Simulation summary

1. PdHf2H2 in #139, neutral H-site vacancy (VH), periodic cell with 25 atoms: optB88-vdW DOS within ~0.4 eV of E_F 0.629 states/eV per atom
2. NiN2S2 in #12, neutral N-site vacancy (VN), 35-site supercell, all Δμ = 0 relative to the elemental phases: r2SCAN (remark: doubtful: it includes the strain energy of another functional's geometry) ΔE_f 2.6 eV
3. SnZr4Se10 in #12: rVV10 DOS within ~0.4 eV of E_F 0.171 states/eV per atom
4. SnRh2 in #62, (110)-oriented surface, t_film = 5.0 Å: r2SCAN mean distance to the closest neighbouring atom 2.610 Å, film thickness measured between the outermost atomic centers 3.867 Å, minimum atomic pair distance r_min 2.585 Å
5. NiZr2S4 in #8: TM (remark: doubtful: the gap is so narrow that the bands may be crossed or inverted) calculated energy band gap 0.1 eV
6. AlB2-type MgB2 in P6/mmm: PBEsol DOS within ~0.4 eV of E_F 0.228 states/eV per atom
7. Al7Cu2Ag5 in #187: PBEsol+D3(BJ) DOS within ~0.4 eV of E_F 0.266 states/eV per atom
8. Al3B2N4P in #44: PBEsol ΔH_f -0.9 eV atom⁻¹